Hf2ZrS4Te2 (P3m1)
functional: rVV10
remark: without LO-TO splitting
maximum zone-center phonon frequency (no LO-TO splitting): 300 1/cm

Pb2Zn2SSe3 (R3m), on the lattice of Hg2Zn2SSe3
functional: DFT-r2SCAN
remark: without LO-TO splitting
maximum zone-center phonon frequency (no LO-TO splitting): 263 1/cm

LaAu2Sn2 (I4/mmm), same cell size and shape as LaAu2Ge2
functional: DFT-HSE06
remark: without LO-TO splitting
maximum zone-center phonon frequency (no LO-TO splitting): 276 1/cm

TiPb2S3Se3 (P3m1)
functional: rVV10
remark: without LO-TO splitting
maximum zone-center phonon frequency (no LO-TO splitting): 257 1/cm

In2GaAl2Sb5 (R3m), pressure: 1 GPa
functional: DFT-PBEsol
remark: without LO-TO splitting
maximum zone-center phonon frequency (no LO-TO splitting): 321 1/cm

Ba2PdAuP2 (P-6m2), pressure: 6 GPa
functional: DFT-HSE06
remark: without LO-TO splitting
maximum zone-center phonon frequency (no LO-TO splitting): 283 1/cm

PtCuAl2 (Fm-3m)
functional: DFT-PBEsol
remark: without LO-TO splitting
maximum zone-center phonon frequency (no LO-TO splitting): 297 1/cm

KRbMgZn2Se4 (Cm)
functional: DFT-r2SCAN
remark: without LO-TO splitting
maximum zone-center phonon frequency (no LO-TO splitting): 276 1/cm

AuZn (Pm-3m), same cell size and shape as AuCu
functional: MACE-MPA-0 (machine-learned potential)
remark: without LO-TO splitting
maximum zone-center phonon frequency (no LO-TO splitting): 158 1/cm

CuPt-ordered GaAlAs2, pressure: 1.5 GPa
functional: DFT-PBEsol
remark: without LO-TO splitting
maximum zone-center phonon frequency (no LO-TO splitting): 367 1/cm

WRuCoCu (Pmmm)
functional: DFT-r2SCAN
remark: without LO-TO splitting
maximum zone-center phonon frequency (no LO-TO splitting): 270 1/cm

Zr2VSi2 (P4/mbm)
functional: SevenNet-0 (machine-learned potential)
remark: without LO-TO splitting
maximum zone-center phonon frequency (no LO-TO splitting): 441 1/cm